First-principles data

formula; system; functional; remark; areal density of contacts between nitrogen in the film and tantalum in the electrode [per nm²]; smallest interatomic separation between film-side N and electrode-side Ta [Å]; mean contact distance between the film's nitrogen and the electrode's tantalum atoms [Å]; areal density of contacts between aluminum in the film and tantalum in the electrode [per nm²]; smallest interatomic separation between film-side Al and electrode-side Ta [Å]; mean contact distance between the film's aluminum and the electrode's tantalum atoms [Å]
Ta(111)/wz-Al0.86Sc0.14N(0001)/Ta(111) heterostructure under short-circuit conditions; 8 cation planes thick, ordered alloy with zigzag chains of the rarer cation, bcc Ta strained to fit the film, abrupt single-domain model, at the interface that the polarization points toward; r²SCAN+rVV10; "not checked against measurements; an electrode reconstructed"; 4.9; 2.46; 2.47; 24.6; 2.64; 2.91